First-principles data

the reaction MoCp2Cl2* + Al(CH3)2* → MoCp2Cl* + Al(CH3)2Cl* on Mo(110) was studied in harmonic transition-state theory on RPBE//rev-vdW-DF2 (remark: only an estimate, as no saddle converged), where its log10(kf/s⁻¹) at 200 °C, per site at unit coverages equals 0.7, its log10(kf/s⁻¹) at 300 °C, per site at unit coverages equals 2.7, its log10(kf/s⁻¹) at 400 °C, per site at unit coverages equals 4.2 and its log10 of the reverse reaction rate per site in s⁻¹ at unit coverages and 300 °C equals -14.0. Within harmonic transition-state theory on r2SCAN+rVV10//rev-vdW-DF2, the reaction CCH2CH2CO* + O* → CCHCH2CO* + OH* on the Ru(0001) surface (remark: the same calculation in rev-vdW-DF2 missed its lab check on barriers) is found to have a log10(kf/s⁻¹) at 200 °C, per site at unit coverages of -3.6, a log10(kf/s⁻¹) at 300 °C, per site at unit coverages of -0.8, a log10(kf/s⁻¹) at 400 °C, per site at unit coverages of 1.2 and a log10 of the reverse reaction rate per site in s⁻¹ at unit coverages and 300 °C of 4.8. the surface reaction HF(ads) → F(ads) + H(ads) on Al/Co-terminated CoAl(110) was studied in harmonic transition-state theory on rev-vdW-DF2 (remark: this method missed its lab check on barriers), where its log10 of the forward rate coefficient in s⁻¹ at 200 °C equals 11.6, its log10 of the forward rate coefficient in s⁻¹ at 300 °C equals 11.6, its log10 of the forward rate coefficient in s⁻¹ at 400 °C equals 11.6, its log10 of the reverse reaction rate per site in s⁻¹ at unit coverages and 300 °C equals 0.5 and its log10 of the fraction of gas-phase collisions with the surface that lead to reaction at 300 °C equals -0.4. BHOC(CH3)(CHC(CH3)(O))* → acac* + BH* on Rh(111) (acac: acetylacetonate) was studied in harmonic transition-state theory on optB88-vdW//rev-vdW-DF2 (remark: the same calculation in rev-vdW-DF2 missed its lab check on barriers), where its log10 of the forward rate coefficient in s⁻¹ at 200 °C equals 0.8, its log10 of the forward rate coefficient in s⁻¹ at 300 °C equals 3.0, its log10 of the forward rate coefficient in s⁻¹ at 400 °C equals 4.6 and its log10 of the reverse reaction rate per site in s⁻¹ at unit coverages and 300 °C equals 7.4. Within harmonic transition-state theory on RPBE//rev-vdW-DF2, CoH(PF3)2(a) → CoH(PF3)(a) + PF3(a) at the Si-terminated CoSi2(111) surface is found to have a log10 of the forward rate coefficient in s⁻¹ at 200 °C of 5.7, a log10 of the forward rate coefficient in s⁻¹ at 300 °C of 6.9, a log10 of the forward rate coefficient in s⁻¹ at 400 °C of 7.7 and a log10 of the reverse reaction rate per site in s⁻¹ at unit coverages and 300 °C of -1.8. Within harmonic transition-state theory on rev-vdW-DF2, the elementary step (CH3)2NNH2* → N(CH3)2* + NH2* on Ir(111) at an F precoverage of 9.7 nm⁻² (surface cell area 1.03 nm²) (remark: this method missed its lab check on clean surfaces' barriers; the barrier may be too low, as DFT didn't follow the whole path) is found to have a log10 of the forward rate coefficient in s⁻¹ at 200 °C of 5.7, a log10 of the forward rate coefficient in s⁻¹ at 300 °C of 7.1, a log10 of the forward rate coefficient in s⁻¹ at 400 °C of 8.1 and a log10 of the reverse reaction rate per site in s⁻¹ at unit coverages and 300 °C of 2.3. the elementary step CpH* → (Cp)* + H* on the Al termination of Al3Ti(110) was studied in harmonic transition-state theory on rev-vdW-DF2 (remark: this method missed its lab check on barriers), where its log10 of the forward rate coefficient in s⁻¹ at 200 °C equals 8.0, its log10 of the forward rate coefficient in s⁻¹ at 300 °C equals 9.0, its log10 of the forward rate coefficient in s⁻¹ at 400 °C equals 9.7 and its log10 of the fraction of gas-phase collisions with the surface that lead to reaction at 300 °C equals -1.4. Within harmonic transition-state theory on optB88-vdW//rev-vdW-DF2, SiClCH3* dissociation into CH3* and SiCl* on Cu(111) (remark: the same calculation in rev-vdW-DF2 missed its lab check on barriers) is found to have a log10 of the forward rate coefficient in s⁻¹ at 200 °C of -1.0, a log10 of the forward rate coefficient in s⁻¹ at 300 °C of 1.3, a log10 of the forward rate coefficient in s⁻¹ at 400 °C of 3.0 and a log10 of the reverse reaction rate per site in s⁻¹ at unit coverages and 300 °C of 9.4. Within harmonic transition-state theory on optB88-vdW//rev-vdW-DF2, AlBr3(a) → AlBr2(a) + Br(a) on the W(110) facet (remark: the same calculation in rev-vdW-DF2 missed its lab check on barriers; a pose with a barely broken bond is lower) is found to have a log10 of the forward rate coefficient in s⁻¹ at 200 °C of 12.3, a log10 of the forward rate coefficient in s⁻¹ at 300 °C of 12.3 and a log10 of the forward rate coefficient in s⁻¹ at 400 °C of 12.3. Within harmonic transition-state theory on r2SCAN+rVV10//rev-vdW-DF2, MoONCl_ads + H_ads → MoON_ads + HCl_ads on Mo2N(001) (β phase, Mo/N-terminated) (remark: the same calculation in rev-vdW-DF2 missed its lab check on barriers; only an estimate, as no saddle converged) is found to have a log10(kf/s⁻¹) at 200 °C, per site at unit coverages of -15.4, a log10(kf/s⁻¹) at 300 °C, per site at unit coverages of -10.4, a log10(kf/s⁻¹) at 400 °C, per site at unit coverages of -6.9 and a log10 of the reverse reaction rate per site in s⁻¹ at unit coverages and 300 °C of 10.4. Within harmonic transition-state theory on RPBE//rev-vdW-DF2, the reaction Al(acac)* → Al* + acac* on Al/Rh-terminated RhAl(110) (acac: acetylacetonate) (remark: the saddle has no imaginary mode on a rigid slab; the barrier may be too low, as DFT didn't follow the whole path; DFT didn't follow the whole path) is found to have a log10 of the forward rate coefficient in s⁻¹ at 200 °C of -22.0, a log10 of the forward rate coefficient in s⁻¹ at 300 °C of -16.2, a log10 of the forward rate coefficient in s⁻¹ at 400 °C of -12.1 and a log10 of the reverse reaction rate per site in s⁻¹ at unit coverages and 300 °C of 6.8. the reaction Al(acac)Cl2* → AlCl2* + acac* on Al-terminated θ-CuAl2(001) (acac: acetylacetonate) was studied in harmonic transition-state theory on optB88-vdW//rev-vdW-DF2 (remark: the same calculation in rev-vdW-DF2 missed its lab check on barriers; an adsorbate has partly split; DFT didn't follow the whole path), where its log10 of the forward rate coefficient in s⁻¹ at 200 °C equals 2.1, its log10 of the forward rate coefficient in s⁻¹ at 300 °C equals 4.1 and its log10 of the forward rate coefficient in s⁻¹ at 400 °C equals 5.5. the reaction Ta((CH3)3CN)(N(CH3)2)3* → Ta(N(CH3)2)3* + (CH3)3CN* on Si-terminated TaSi2(10-12) was studied in harmonic transition-state theory on rev-vdW-DF2 (remark: this method missed its lab check on barriers), where its log10 of the forward rate coefficient in s⁻¹ at 200 °C equals 0.6, its log10 of the forward rate coefficient in s⁻¹ at 300 °C equals 2.6, its log10 of the forward rate coefficient in s⁻¹ at 400 °C equals 4.0, its log10 of the reverse reaction rate per site in s⁻¹ at unit coverages and 300 °C equals -10.6 and its log10 of the fraction of gas-phase collisions with the surface that lead to reaction at 300 °C equals -0.6.